First-principles data

Calculations on tetragonal Ti5Ru4Rh in P4/mmm, no. 123 with DFT-HSE06 yield a density of states within about 0.2 eV of the Fermi level of 0.295 states/eV per atom. With SCAN+rVV10, we obtain for a tetragonal Sc2O(101) slab in I4_1/amd, no. 141 (film thickness 11.9 Å) a density of states within about 0.2 eV of the Fermi level of 0.825 states/eV per atom. Calculations on a 2D sheet of monoclinic NbSn3S8 in C2/m, no. 12 (1 layer thick) with HSE06+D3(BJ) yield a density of states within about 0.2 eV of the Fermi level of 0.131 states/eV per atom. Calculations on a 4H-silver(10-11) slab (film thickness 9.0 Å) with DFT-PBEsol yield a density of states within about 0.2 eV of the Fermi level of 0.305 states/eV per atom. Calculations on a tetragonal Hf4CuGa(101) slab in P4/mcc, no. 124 (film thickness 6.1 Å) with optB88-vdW yield a density of states within about 0.2 eV of the Fermi level of 1.128 states/eV per atom. With r2SCAN+rVV10, we obtain for triclinic CoPt4Cu5 in P-1, no. 2 a density of states within about 0.2 eV of the Fermi level of 0.569 states/eV per atom, a spin polarisation near the Fermi level of -28.73 % and a largest spin moment on one atom of 2.270 μB. Calculations on a tetragonal CaY2As2(100) slab in P4/mbm, no. 127 (film thickness 11.6 Å) with v2-sregTM yield a density of states within about 0.2 eV of the Fermi level of 0.439 states/eV per atom. With DFT-r2SCAN, we obtain for a monoclinic V2Mo5(001) slab in C2/m, no. 12 (film thickness 6.8 Å) a density of states within about 0.2 eV of the Fermi level of 0.949 states/eV per atom. Calculations on the (110) surface of RhCu2Al3 in P4/mmm (10.7 Å film) with r2SCAN+SOC yield a density of states within about 0.2 eV of the Fermi level of 0.322 states/eV per atom. With DFT-HSE06, we obtain for a cubic TiPdZnAl(110) slab in F-43m, no. 216 (film thickness 6.5 Å) a density of states within about 0.2 eV of the Fermi level of 0.444 states/eV per atom. Calculations on VRu2Zn in Fm-3m with SOGGA yield a density of states within about 0.2 eV of the Fermi level of 0.911 states/eV per atom and a mean Fermi velocity of 3.172 10⁵ m/s. With WC, we obtain for the (100) surface of SrAgZn2In in Imm2 (8.6 Å film) a density of states within about 0.2 eV of the Fermi level of 0.553 states/eV per atom. Calculations on the (10-11) surface of YSi2 in P6/mmm (13.1 Å film) with MS-PBEl yield a density of states within about 0.2 eV of the Fermi level of 0.521 states/eV per atom. Calculations on a hexagonal Ti4C2SSe(11-20) slab in P-6m2, no. 187 (film thickness 6.4 Å) with r2SCAN+D3(BJ)-ATM yield a density of states within about 0.2 eV of the Fermi level of 0.545 states/eV per atom. With DFT-HSE06, we obtain for a tetragonal Ta5Mo2(100) slab in I4/mmm, no. 139 (film thickness 6.4 Å) a density of states within about 0.2 eV of the Fermi level of 0.597 states/eV per atom. Calculations on a cubic RhCoZnSn(110) slab in F-43m, no. 216 (film thickness 4.3 Å) with DFT-r2SCAN yield a density of states within about 0.2 eV of the Fermi level of 0.655 states/eV per atom, a spin polarisation near the Fermi level of -9.25 % and a largest spin moment on one atom of 1.771 μB.